ZnH2S2O8 [P2_1/c], positive charge carriers (holes); HSE06 with spin–orbit coupling; Seebeck coefficient at 300 K (doping 1e+18 per cm³): 629 μV/K; Seebeck coefficient at 300 K (doping 1e+19 per cm³): 431 μV/K; Seebeck coefficient at 300 K (doping 1e+20 per cm³): 239 μV/K; Seebeck coefficient at 300 K (doping 1e+21 per cm³): 87 μV/K
CaYCuTeSe2 [Cmcm]; r2SCAN+rVV10; highest phonon frequency: 237 cm-1; highest longitudinal phonon frequency at gamma: 237 cm-1
B20 TcSi; DFT (r2SCAN); phonon energy below which half of the resistivity at 77 K lies: 17 meV
WZrBaO6 [P-31c]; DFT (r2SCAN); highest polar longitudinal frequency: 717 cm-1
Mg2BO3F [Pnma], conduction-band electrons; r2SCAN with spin–orbit coupling; Seebeck coefficient at 300 K (doping 1e+18 per cm³): -398 μV/K; Seebeck coefficient at 300 K (doping 1e+19 per cm³): -208 μV/K; Seebeck coefficient at 300 K (doping 1e+20 per cm³): -65 μV/K
Fe4SrSb12 [Im-3]; DFT (r2SCAN); highest phonon frequency: 259 cm-1; mean phonon frequency: 145 cm-1; Debye temperature of the mean phonon frequency: 278 K; widest phonon gap: 64 cm-1; zero point energy: 26.9 meV/atom; isochoric specific heat at 298 K: 0.228 J/(g K)
GaTe [R3m]; r2SCAN with spin–orbit coupling (remark: The undoped crystal's own electrons and holes change the coefficient by 10 μV/K or more up to 10¹⁸ per cm³ at 600 K and up to 10¹⁹ at 900 K, and the second set's often at heavier doping and lower temperature too. Those values hang on the gap, and on giving electrons and holes the same relaxation time. r2SCAN usually makes a gap too narrow. HSE06 gives these bands a gap of 0.87 eV); undoped conductivity over relaxation time (300 K): 4.8e-05 ×10¹⁸ per Ω m s; undoped conductivity over relaxation time (600 K): 0.025 ×10¹⁸ per Ω m s; undoped conductivity over relaxation time (900 K): 0.25 ×10¹⁸ per Ω m s
Li3TbBi2 [P-3m1], electrons; hybrid DFT (HSE06); Seebeck coefficient at 900 K (doping 1e+18 per cm³): -4 μV/K; Seebeck coefficient at 900 K (doping 1e+19 per cm³): -21 μV/K; Seebeck coefficient at 900 K (doping 1e+20 per cm³): -144 μV/K; Seebeck coefficient at 900 K (doping 1e+21 per cm³): -119 μV/K
RbBS3 [P2_1/c], at 300 K; DFT (r2SCAN); lattice thermal conductivity within one 100 nm grain (a): 0.52 W/(m K); lattice thermal conductivity within one 100 nm grain (b): 0.47 W/(m K); lattice thermal conductivity within one 100 nm grain (c): 1.7 W/(m K)
Cu2Ba2O5 [Pna2_1], conduction-band electrons; HSE06 with spin–orbit coupling (remark: The electrons are so heavy that they may hop rather than move in bands, which the calculation assumes); Seebeck coefficient at 600 K (doping 1e+18 per cm³): -772 μV/K; Seebeck coefficient at 600 K (doping 1e+19 per cm³): -573 μV/K; Seebeck coefficient at 600 K (doping 1e+20 per cm³): -375 μV/K; Seebeck coefficient at 600 K (doping 1e+21 per cm³): -178 μV/K
Ge8Te7Se [R3m]; HSE06 with spin–orbit coupling; undoped carriers of each sign (300 K): 4.2e+14 per cm³; undoped carriers of each sign (600 K): 2e+17 per cm³; undoped carriers of each sign (900 K): 2.4e+18 per cm³
Al10Si2O19 [Pm]; DFT (r2SCAN) (remark: without LO-TO splitting); highest zone-center phonon frequency: 1074 cm-1